Relaxed structures from a DFT study of an ordered monolayer of the phosphonic acid C10H6F17O3P (R-PO(OH)2 → RPO3* + H2, R = 1H,1H,2H,2H-perfluorodecyl) on bare Ag(111)

They can include metastable forms, forms that only their symmetry keeps from distorting, and reference structures, such as a clean host or a free molecule. Many lattices were held, and may come from another functional. Learned potentials proposed many of the starting structures, and made any amorphous part.

A slab (16 Ag, 10 C, 17 F, 4 H, 3 O and 1 P atoms), relaxed in rev-vdW-DF2 with the first 8 atoms held:
51
Lattice="2.8826 4.9927 0 -2.8826 4.9927 0 0 0 42" pbc="T T F"
Ag 0 1.664 1
Ag -1.441 4.161 1
Ag 1.441 4.161 1
Ag 0 6.657 1
Ag 0 3.329 3.354
Ag -1.441 5.825 3.354
Ag 1.441 5.825 3.354
Ag 0 8.321 3.354
Ag -0.014 5.014 5.736
Ag -1.419 7.486 5.724
Ag 1.425 7.467 5.731
Ag 0.001 9.981 5.681
Ag 0 1.627 7.968
Ag -1.469 4.161 7.993
Ag 1.466 4.171 7.973
Ag 0.018 6.656 8.783
O 0.832 2.108 10.005
O -1.463 3.269 10.086
O 0.695 4.677 10.052
P 0.031 3.347 10.523
C 0.13 3.309 12.322
H 0.058 1.123 12.366
H 1.194 3.476 12.561
H -0.439 4.163 12.723
C -0.356 1.981 12.921
H 1.427 6.903 12.891
C 0.109 1.895 14.363
F -1.388 6.86 14.404
F 0.011 9.516 14.429
F -0.3 3.02 15.046
C 2.484 5.632 15.134
F 1.116 5.663 15.125
C 0.105 0.51 16.615
F -1.437 5.242 16.59
F -0.517 8.2 16.801
F -0.12 1.702 17.241
C 2.3 4.391 17.471
F 0.989 4.732 17.632
F 0.947 8.128 18.837
C 0.092 9.187 18.904
F -2.072 5.302 19.242
F 1.095 2.931 19.624
C 1.925 3.933 20.036
F 1.198 5.074 20.225
F 0.203 7.277 21.318
C -0.352 8.516 21.42
F -2.265 4.418 21.777
F 0.44 2.68 22.266
C 1.491 3.469 22.59
F 1.037 4.7 22.905
F -0.779 7.938 23.677

A slab (16 Ag, 10 C, 17 F, 4 H, 3 O and 1 P atoms), relaxed in rev-vdW-DF2 with the first 8 atoms held:
51
Lattice="2.8826 4.9927 0 -2.8826 4.9927 0 0 0 42" pbc="T T F"
Ag 0 1.664 1
Ag -1.441 4.161 1
Ag 1.441 4.161 1
Ag 0 6.657 1
Ag 0 3.329 3.354
Ag -1.441 5.825 3.354
Ag 1.441 5.825 3.354
Ag 0 8.321 3.354
Ag -2.882 4.99 5.68
Ag -0.015 5.017 5.736
Ag -1.418 7.489 5.724
Ag 1.426 7.47 5.731
Ag 0.001 1.631 7.965
Ag -1.469 4.166 7.995
Ag 1.465 4.177 7.975
Ag 0.018 6.663 8.779
O 0.839 2.116 9.996
O -1.465 3.256 10.088
O 0.678 4.683 10.053
P 0.028 3.346 10.52
H 0.063 1.108 12.327
C 0.14 3.296 12.319
H 1.205 3.464 12.551
H -0.43 4.143 12.733
C -0.335 1.957 12.906
H 1.447 6.882 12.901
C 0.165 1.844 14.333
F -1.331 6.799 14.339
F 0.073 9.464 14.37
F -0.216 2.96 15.047
C -0.33 0.578 15.095
F 1.185 5.599 15.103
F -1.347 5.182 16.523
C 0.193 0.431 16.567
F -0.379 8.106 16.729
F -0.041 1.608 17.218
C 2.414 4.288 17.412
F 1.095 4.598 17.579
F 1.053 8.013 18.778
C 0.213 9.083 18.841
F -1.933 5.191 19.167
F 1.219 2.841 19.595
C 2.055 3.848 19.984
F 1.334 4.994 20.161
F 0.325 7.198 21.278
C -0.207 8.448 21.366
F -2.1 4.338 21.695
F 0.576 2.679 22.253
C 1.652 3.443 22.551
F 1.235 4.69 22.854
F -0.618 7.913 23.639

A slab (16 Ag, 10 C, 17 F, 4 H, 3 O and 1 P atoms), relaxed in rev-vdW-DF2 with the first 8 atoms held:
51
Lattice="2.8826 4.9927 0 -2.8826 4.9927 0 0 0 42" pbc="T T F"
Ag 0 1.664 1
Ag -1.441 4.161 1
Ag 1.441 4.161 1
Ag 0 6.657 1
Ag 0 3.329 3.354
Ag -1.441 5.825 3.354
Ag 1.441 5.825 3.354
Ag 0 8.321 3.354
Ag -0.003 0.024 5.734
Ag -1.414 2.492 5.745
Ag 1.428 2.477 5.724
Ag -0.004 4.994 5.672
Ag -1.47 4.142 7.999
Ag 1.468 4.161 7.954
Ag -0.025 6.686 7.98
Ag -0.012 1.636 8.791
O 0.632 3.645 9.979
O 0.789 6.214 10.038
O -1.509 5.057 10.109
P -0.01 4.965 10.52
H -0.013 2.719 12.319
C 0.145 4.902 12.316
H 1.223 5.03 12.514
H -0.379 5.768 12.751
C -0.356 3.579 12.917
H -1.456 3.552 12.962
F 0.075 1.071 14.348
C 0.203 3.434 14.321
F 1.587 3.355 14.266
C -0.3 2.172 15.086
F -0.113 4.552 15.061
F 1.216 7.216 15.114
F -1.303 6.756 16.488
C 0.237 2.004 16.551
F 2.561 4.679 16.697
F 0.01 3.17 17.221
C -0.418 0.856 17.388
F 1.144 6.15 17.555
C 0.263 0.648 18.819
F -1.798 4.556 18.753
F -1.863 6.729 19.145
F 1.26 4.412 19.586
C 2.104 5.415 19.966
F 1.393 6.569 20.135
F 0.371 8.77 21.27
C 2.719 5.027 21.353
F -2.059 5.912 21.686
F 0.628 4.231 22.244
C 1.692 5.013 22.536
F 1.257 6.257 22.826
F 2.311 4.511 23.63

A slab (20 Ag, 10 C, 17 F, 4 H, 3 O and 1 P atoms), relaxed in rev-vdW-DF2 with the first 10 atoms held:
55
Lattice="-7.2064 2.4964 0 0 -4.9927 0 0 0 42" pbc="T T F"
Ag -2.882 -3.328 1
Ag 0 -3.328 1
Ag -4.324 -0.832 1
Ag -1.441 -0.832 1
Ag -5.765 1.664 1
Ag -1.441 -4.161 3.354
Ag -5.765 -1.664 3.354
Ag -2.883 -1.664 3.354
Ag 0 -1.664 3.354
Ag -4.324 0.832 3.354
Ag -4.335 -2.545 5.687
Ag -5.806 -0.029 5.678
Ag -2.867 -0.023 5.672
Ag -1.433 -2.531 5.793
Ag -0.03 -0.026 5.784
Ag -4.348 -0.786 7.858
Ag -5.847 1.621 8.042
Ag -2.826 -3.374 8.066
Ag -1.464 -0.883 8.191
Ag -7.194 -0.881 8.263
O -4.366 -3.281 9.757
O -3.168 -1.033 9.889
O -5.743 -1.153 10.112
P -4.398 -1.85 10.407
H -2.626 -3.654 11.785
H -1.967 -2.019 12.055
C -4.139 -2.12 12.176
C -2.741 -2.731 12.38
H -4.935 -2.794 12.536
H -4.236 -1.159 12.705
F -0.783 -4.663 13.394
F -0.192 -2.536 13.631
C -2.495 -3.078 13.833
C -1.019 -3.517 14.115
F -3.333 0.887 14.227
F -2.78 -1.995 14.636
F -6.157 2.088 15.246
F -5.538 -0.776 15.367
C -0.658 -3.776 15.62
C -6.376 -1.719 15.889
F -1.485 0.242 16.094
F -0.887 -2.621 16.312
F -4.244 -3.447 17.022
F -3.722 -1.299 17.261
C -6.029 -1.901 17.416
C -4.535 -2.301 17.704
F -6.845 2.127 17.928
F -6.273 -0.724 18.062
F -2.336 -4.016 18.874
C -4.212 -2.545 19.219
F -1.891 -1.885 19.176
C -2.715 -2.895 19.524
F -4.967 1.411 19.681
F -4.512 -1.423 19.936
F -2.598 -3.109 20.856

A slab (20 Ag, 10 C, 17 F, 4 H, 3 O and 1 P atoms), relaxed in rev-vdW-DF2 with the first 10 atoms held:
55
Lattice="-7.2064 2.4964 0 0 -4.9927 0 0 0 42" pbc="T T F"
Ag -2.882 -3.328 1
Ag 0 -3.328 1
Ag -4.324 -0.832 1
Ag -1.441 -0.832 1
Ag -5.765 1.664 1
Ag -1.441 -4.161 3.354
Ag -5.765 -1.664 3.354
Ag -2.883 -1.664 3.354
Ag 0 -1.664 3.354
Ag -4.324 0.832 3.354
Ag -4.336 -2.542 5.684
Ag -5.813 -0.019 5.673
Ag -2.864 -0.016 5.667
Ag -1.435 -2.526 5.795
Ag -0.029 -0.018 5.785
Ag -4.359 -0.774 7.838
Ag -5.852 1.633 8.05
Ag -2.832 -3.365 8.07
Ag -1.465 -0.87 8.185
Ag -7.199 -0.867 8.267
O -4.37 -3.235 9.761
O -3.178 -0.981 9.856
O -5.75 -1.109 10.116
P -4.399 -1.798 10.398
H -2.579 -3.567 11.771
H -1.935 -1.916 11.969
C -4.1 -2.042 12.162
C -2.688 -2.628 12.339
H -4.876 -2.721 12.551
H -4.198 -1.074 12.678
F -0.68 -4.506 13.364
F -0.103 -2.368 13.521
C -2.398 -2.924 13.794
C -0.911 -3.34 14.054
F -3.215 1.046 14.24
F -2.674 -1.817 14.567
F -6.01 -2.666 15.197
F -5.41 -0.53 15.275
C -0.521 -3.545 15.56
C -6.234 -1.471 15.822
F -1.337 -4.507 16.078
F -0.744 -2.368 16.215
F -4.085 -3.168 16.976
F -3.573 -1.012 17.175
C -5.875 -1.624 17.349
C -4.379 -2.01 17.639
F -6.681 -2.587 17.883
F -6.125 -0.438 17.976
F -2.201 -3.745 18.851
F -1.715 -1.612 19.066
C -4.047 -2.227 19.157
C -2.554 -2.592 19.46
F -4.813 -3.243 19.65
F -4.328 -1.085 19.849
F -2.427 -2.757 20.798

A slab (20 Ag, 10 C, 17 F, 4 H, 3 O and 1 P atoms), relaxed in rev-vdW-DF2 with the first 10 atoms held:
55
Lattice="-7.2064 2.4964 0 0 -4.9927 0 0 0 42" pbc="T T F"
Ag -2.882 -3.328 1
Ag 0 -3.328 1
Ag -4.324 -0.832 1
Ag -1.441 -0.832 1
Ag -5.765 1.664 1
Ag -1.441 -4.161 3.354
Ag -5.765 -1.664 3.354
Ag -2.883 -1.664 3.354
Ag 0 -1.664 3.354
Ag -4.324 0.832 3.354
Ag -1.483 -2.518 5.673
Ag -5.747 -0.023 5.674
Ag -0.014 -0.046 5.686
Ag -4.32 -2.519 5.785
Ag -2.918 -0.031 5.792
Ag -7.199 -0.781 7.853
Ag -1.521 -0.871 8.057
Ag -5.701 1.628 8.053
Ag -2.883 -3.369 8.196
Ag -4.36 -0.874 8.262
O -7.203 1.74 9.748
O -1.197 -3.504 9.889
O -5.828 -1.123 10.107
P -7.172 -1.823 10.403
H -1.724 -1.142 11.759
H -2.39 0.486 12.06
C -0.219 -4.598 12.17
C -1.612 -0.229 12.368
H -6.624 2.222 12.526
H -0.13 -3.638 12.702
F -3.519 -2.24 13.392
F -4.167 -0.125 13.591
C -1.848 -0.604 13.815
C -3.315 -1.075 14.094
F -0.994 -1.63 14.183
F -1.571 0.466 14.637
F -5.295 -3.031 15.277
F -6.026 -0.935 15.332
C -3.675 -1.308 15.604
C -5.138 -1.817 15.882
F -2.805 -2.229 16.115
F -3.504 -0.12 16.254
F -0.128 -0.916 16.945
F -0.564 -3.776 17.392
C -5.481 -1.962 17.412
C -6.977 -2.344 17.713
F -4.674 -2.922 17.953
F -5.229 -0.772 18.027
F -2.233 -1.099 18.781
C -0.04 -0.223 19.213
F -6.72 1.041 19.462
F -2.122 -4.045 19.585
C -1.553 -0.277 19.611
F -6.643 -1.811 20.034
F -1.64 -0.764 20.871

A slab (24 Ag, 10 C, 17 F, 4 H, 3 O and 1 P atoms), relaxed in rev-vdW-DF2 with the first 12 atoms held:
59
Lattice="-1.4413 7.4891 0 -5.7651 0 0 0 0 42" pbc="T T F"
Ag -5.765 1.664 1
Ag -2.882 1.664 1
Ag -4.324 4.161 1
Ag -1.441 4.161 1
Ag -5.765 6.657 1
Ag -2.882 6.657 1
Ag -4.324 0.832 3.354
Ag -1.441 0.832 3.354
Ag -5.765 3.329 3.354
Ag -2.883 3.329 3.354
Ag -4.324 5.825 3.354
Ag -1.441 5.825 3.354
Ag -5.718 0.039 5.73
Ag -2.864 0.048 5.723
Ag -4.331 2.528 5.734
Ag -1.427 2.512 5.711
Ag -5.75 5.049 5.725
Ag -2.871 5.007 5.683
Ag -2.806 6.582 7.941
Ag -2.924 1.796 8.039
Ag -1.402 4.186 8.035
Ag -5.77 1.734 8.125
Ag -4.328 4.212 8.071
Ag -5.712 6.703 8.127
O -0.732 0.351 9.772
O -4.41 6.63 9.978
O -2.851 1.711 10.282
P -2.143 0.366 10.491
H -1.764 6.039 11.472
C -1.732 0.043 12.222
H -3.226 5.349 12.226
C -2.483 6.158 12.299
H -1.057 0.852 12.546
F -6.026 4.353 12.642
H -2.642 0.079 12.84
C -1.698 5.992 13.58
F -6.414 6.902 13.618
F -2.114 3.655 13.654
C -1.085 4.559 13.725
F -4.756 2.481 14.108
F -2.486 6.25 14.676
C -6.027 4.288 15.03
F -4.946 5.124 15.02
C -5.509 2.81 15.2
F -0.826 1.979 15.253
F -3.334 0.767 15.665
F -1.044 4.588 16.105
F -3.546 3.39 16.43
C -4.644 2.583 16.496
F -5.224 0.269 16.724
C -4.146 1.106 16.709
F -3.424 6.536 17.282
F -5.393 2.941 17.58
C -3.35 0.881 18.042
F -2.264 1.708 18.066
F -5.29 6.032 18.328
C -4.267 6.912 18.263
F -4.156 1.175 19.104
F -3.598 6.883 19.441

A slab (24 Ag, 10 C, 17 F, 4 H, 3 O and 1 P atoms), relaxed in rev-vdW-DF2 with the first 12 atoms held:
59
Lattice="-1.4413 7.4891 0 -5.7651 0 0 0 0 42" pbc="T T F"
Ag -5.765 1.664 1
Ag -2.882 1.664 1
Ag -4.324 4.161 1
Ag -1.441 4.161 1
Ag -5.765 6.657 1
Ag -2.882 6.657 1
Ag -4.324 0.832 3.354
Ag -1.441 0.832 3.354
Ag -5.765 3.329 3.354
Ag -2.883 3.329 3.354
Ag -4.324 5.825 3.354
Ag -1.441 5.825 3.354
Ag -2.871 0.014 5.726
Ag -4.308 2.513 5.698
Ag -1.414 2.525 5.726
Ag -5.76 5.027 5.703
Ag -2.858 5.027 5.684
Ag -5.733 0.044 5.785
Ag -4.262 4.162 7.925
Ag -1.485 4.181 8.016
Ag -2.863 1.651 8.052
Ag -5.764 6.688 8.14
Ag -2.866 6.699 8.09
Ag -5.756 1.663 8.158
O -4.97 2.909 9.912
O -4.863 5.45 9.856
O -1.366 4.282 10.242
P -5.612 4.218 10.489
H -3.29 3.447 11.762
C -5.285 4.265 12.27
C -3.899 3.688 12.648
H -5.377 5.315 12.585
F -2.143 1.272 12.752
F -4.851 1.503 12.82
H -6.097 3.712 12.765
H -3.328 4.411 13.249
C -4.079 2.44 13.484
C -2.743 1.743 13.891
F -2.536 6.673 14.13
F -1.931 2.703 14.441
F -5.184 7.128 14.429
F -4.753 2.762 14.648
C -2.868 0.57 14.926
C -2.962 7.316 15.261
F -0.59 0.749 15.629
F -1.156 5.019 15.694
F -3.962 5.29 16.012
F -3.373 1.078 16.084
C -3.08 6.253 16.417
C -1.723 5.562 16.811
F -5.742 3.095 17.236
F -6.649 6.514 17.315
F -2.706 3.462 17.428
F -3.564 6.861 17.537
C -1.867 4.433 17.89
C -6.296 3.722 18.292
F -5.408 4.604 18.802
F -2.392 4.973 19.028
F -0.815 2.8 19.241

A slab (24 Ag, 10 C, 17 F, 4 H, 3 O and 1 P atoms), relaxed in rev-vdW-DF2 with the first 12 atoms held:
59
Lattice="-1.4413 7.4891 0 -5.7651 0 0 0 0 42" pbc="T T F"
Ag -5.765 1.664 1
Ag -2.882 1.664 1
Ag -4.324 4.161 1
Ag -1.441 4.161 1
Ag -5.765 6.657 1
Ag -2.882 6.657 1
Ag -4.324 0.832 3.354
Ag -1.441 0.832 3.354
Ag -5.765 3.329 3.354
Ag -2.883 3.329 3.354
Ag -4.324 5.825 3.354
Ag -1.441 5.825 3.354
Ag -5.755 0.042 5.735
Ag -2.859 0.013 5.683
Ag -4.312 2.537 5.686
Ag -1.416 2.539 5.697
Ag -5.753 5.01 5.743
Ag -2.853 5.044 5.771
Ag -2.913 1.644 7.899
Ag -5.688 1.698 8.028
Ag -4.295 4.207 8.109
Ag -1.39 4.215 8.124
Ag -5.747 6.65 8.055
Ag -2.852 6.673 8.161
O -2.422 2.995 9.794
O -2.161 0.456 9.92
O -5.864 1.975 10.239
P -1.613 1.819 10.465
F -6.477 4.764 11.858
C -2.036 1.856 12.228
H -3.001 3.808 12.232
H -2.982 1.295 12.295
H -1.276 1.286 12.783
C -2.282 3.237 12.842
C -1.054 4.114 13.027
F -5.707 3.387 13.418
F -5.312 6.645 13.406
F -2.376 5.948 13.736
H -2.739 3.089 13.831
C -1.306 5.18 14.137
F -5.487 0.816 14.545
C -5.908 6.15 14.529
F -4.976 5.456 15.247
F -1.654 4.502 15.279
C -6.418 7.362 15.397
F -2.754 0.741 15.525
F -4.053 2.911 15.858
F -1.64 6.934 16.235
C -3.883 0.567 16.275
C -4.352 1.977 16.808
F -5.702 1.969 16.995
F -5.032 7.246 17.332
F -3.129 4.701 17.701
F -2.349 2.152 18.1
C -3.689 2.406 18.156
F -5.169 4.282 18.41
C -3.869 3.92 18.512
F -4.241 1.676 19.167
F -3.462 4.116 19.787
